Q: What does PBE+rVV10L give for monoclinic Pt2VSe6 (C2/m) (under biaxial strain of -4.5% in the (001) plane)?
A: The density of states within about 0.2 eV of the Fermi energy is 0.494 states/eV per atom, the spin polarization ratio near the Fermi energy is 66.06 % and the largest local spin magnetic moment μ_spin is 1.334 μB.